distrontium germanide (Fm$\bar{3}$m)
functional: DFT (r2SCAN)
electron band mass: 0.59 mₑ

Be$_{7}$MgS$_{5}$Se$_{3}$ (P3m1)
functional: DFT (PBEsol)
electron band mass: 0.51 mₑ